1. Zr2InC MAX phase, neutral vacant indium site (VIn), 32-atom host supercell: r2SCAN meta-GGA mean radial displacement of the defect's first coordination shell (positive outward) 0.001 angstrom, displacement d_max of the most displaced host atom 0.031 angstrom